DFT results

According to HSE06, the In_Sn-N_O complex in rutile SnO₂ (charge state +3, total spin 1/2, approximate point group C1) has an integrated spin density summed over all In sites of 0.02 electrons, an integrated spin density summed over all N sites of 0.60 electrons, an integrated spin density summed over all O sites of 0.36 electrons and an integrated spin density summed over all Sn sites of 0.02 electrons.
According to PW6B95-D3(BJ)//ωB97X-D3(BJ), the gas-phase ligand exchange RhCl(CO)2 + SiF4 → RhF(CO)2 + SiClF3 (remark: not checked against measurements) has a heat of reaction ΔH at 298 K of 120.0 kJ mol⁻¹.
According to r²SCAN on HSE06 geometries, the F_O-Ti_Hf complex in orthorhombic HfO₂ [Pca2₁] (charge 0, spin 1/2, on the O site with 3 Hf at a mean 2.10 Å, about C1 symmetry, nucleus: F with 1 Ti at 2.15 Å and 2 Hf at 2.26 to 2.27 Å, part of the defect, 2.15 Å from the atom with the most spin) (remark: the electron may be partly the host's own; in a test radical the isotropic part was over 25% off the all-electron value) has an a_iso(¹⁹F) of 10.1 MHz and an anisotropic ¹⁹F hyperfine constant b (A∥ = a + 2b) of 10.5 MHz.
At the DD-PBE0 on HSE06 geometries level, the Li_Ga-S_O complex in β-Ga₂O₃ (charge +1, spin 1/2, on the Ga site with 4 O at a mean 1.84 Å and the O site with 3 Ga at a mean 1.91 Å, about C1 symmetry, nucleus: O with 3 Ga at 1.84 to 1.90 Å, 3.22 Å from the atom with the most spin) (remark: this charge is never the stable one) shows an isotropic ¹⁷O hyperfine constant A_iso of -9.23 MHz, an anisotropic ¹⁷O hyperfine coupling constant b (A∥ = a + 2b) of -3.39 MHz, a C_Q(¹⁷O) of 7.24 MHz and a spin-up minus spin-down electron count in the atom's Voronoi cell of 0.022 electrons.
At the transition-state theory with Eckart tunneling on PBE0-D3(BJ)//ωB97X-D3(BJ) level, H + Al(C₂H₅)₃ → H₂ + Al(C₂H₄)(C₂H₅)₂ (abstraction, gas phase) shows a log10 of the high-pressure-limit rate constant (cm³ molecule⁻¹ s⁻¹) at 100 °C of -10.0, a log10 of the high-pressure-limit rate constant (cm³ molecule⁻¹ s⁻¹) at 200 °C of -10.2, a log10 of the high-pressure-limit rate constant (cm³ molecule⁻¹ s⁻¹) at 300 °C of -10.3 and a log10 of the high-pressure-limit rate constant (cm³ molecule⁻¹ s⁻¹) at 400 °C of -10.3.
According to r²SCAN on HSE06 geometries, La on Zr's site in monoclinic ZrO2 [P21/c] (charge +2, spin 3/2, about C1 symmetry, nucleus: Zr with 7 O at 2.03 to 2.33 Å, 9.43 Å from the atom with the most spin) (remark: a lower, rearranged state exists) has a ⁹¹Zr nuclear quadrupole coupling constant (NQCC) of 24.8 MHz and a spin-up minus spin-down electron count in the atom's Voronoi cell of 0.005 electrons.
According to r²SCAN-D4/SMD//B3LYP-D4, the aqueous cleavage of the Ge-Ge bond of Ge(GeH3)2(OH)-GeH3 (a cluster model of germanium) by F⁻ with NH4⁺ (3 further explicit waters, etchant at 1 mol/L, its parts already together, direct path with no adduct) (remark: this method missed its lab check) has a G_rel of the reactant complex (RC) at 25 °C, with the infinitely separated reactants set to zero of 20.3 kJ mol⁻¹, a G(intermediate) − G(separated reactants) at 25 °C (bond broken, new group on the center) of 108.0 kJ mol⁻¹, a relative Gibbs energy of TS2 (hydrogen transfer, 25 °C, separated reactants as zero) of 113.3 kJ mol⁻¹ and a ΔG_PC relative to isolated reactants (T = 25 °C) of 39.6 kJ mol⁻¹.
According to r²SCAN+rVV10//rev-vdW-DF2, the reaction Co(acac)2(g) + 4 Zn(C2H5)2(g) → Co(s) + 4 Zn(g) + 2 CH3CCH(g) + 8 C2H4(g) + 4 CO(g) + 7 H2(g) (acac: acetylacetonate) (remark: this method missed its lab check, putting depositions too far uphill) has a ZPE-uncorrected reaction energy (electronic energies only) of 21.27 eV, a Δ_rG at 200 °C, p_i = 1 bar for every gas of 6.13 eV, a Δ_rG at 300 °C, p_i = 1 bar for every gas of 3.43 eV and a Δ_rG at 400 °C, p_i = 1 bar for every gas of 0.74 eV.
At the r²SCAN+rVV10 level, one adsorbed N atom on an Au(111) substrate (remark: this method missed its lab check on barriers) shows a minimum activation energy for surface diffusion by hopping of 0.665 eV.
At the HSE06 ΔSCF on r²SCAN geometries level, a Ga atom (with a share of the trapped electrons; neighbours O at 1.87, 1.92 and 1.93 Å; nearest metal Ga at 2.52 Å; 1.55 Å from the defect) at an O vacancy (charge 0; the missing O was bonded to 2 Ga and 1 Zn; nearest metals Ga at 1.5 Å, Ga at 1.6 Å, Zn at 2.4 Å, Zn at 3.1 Å and Ga at 3.2 Å) in non-crystalline Ga-Zn oxide of metal composition Ga:Zn = 2:1 (remark: not checked against measurements; a learned potential made the glass) shows an E_B(Ga 2p) − ⟨E_B(Ga 2p, defect-free film)⟩ of -0.54 eV.
At the r²SCAN+rVV10 level, the band of the Hf-O stretch of OH bonded to Hf (mixed with the bend of OH bonded to Hf; 2 modes per cell) at the reacting site after the step Hf-O-H* + Zr(NMe2)4 → Hf-O-Zr(NMe2)3* + HNMe2 (earlier: HfCl4 binds at O-H and loses Cl as HCl, then H2O replaces the grafted group's Cl with OH, releasing HCl (three times)) on (101) surface of α-cristobalite SiO₂ with 4.9 Q³ silanols/nm² (cell area 1.6 nm²) (remark: such values missed their lab check in r2SCAN+rVV10; the product may have lower forms; less sure, as it couples to atoms that were held) shows a harmonic vibrational frequency of the band's lowest mode of 581 cm⁻¹ and a harmonic wavenumber of the highest mode in the band of 616 cm⁻¹.
At the PBE0-D3(BJ)/SMD//B3LYP-D4 level, the aqueous cleavage of the Ga-N bond of GaCl2(H2O)-NHGa(OH)2(H2O) (a cluster model of GaN) by H2O2 (keeping its O-O bond) (3 further explicit waters, etchant at 1 mol/L, a path on which the metal first binds the new group) (remark: this method missed its lab check; includes the metal's uptake of water; the metal may hold too few waters; forms with a further bridge, which can be much lower, were left out) shows a G_rel of the reactant complex (RC) at 25 °C, with the infinitely separated reactants set to zero of -2.2 kJ mol⁻¹, a ΔG‡(TS1) vs. separated reactants (Ga–O formation + H transfer, 25 °C) of 31.9 kJ mol⁻¹, a ΔG(separated reactants → intermediate) at 25 °C, with the bond still intact and a new ligand other than water on the metal of -4.8 kJ mol⁻¹, a ΔG of TS2 vs. separated reactants (Ga–N cleavage, 25 °C) of 78.3 kJ mol⁻¹ and a ΔG_PC relative to isolated reactants (T = 25 °C) of -9.5 kJ mol⁻¹.